Ca6SnSiO2 in Pmma by GAM -> calculated band gap 0.0 eV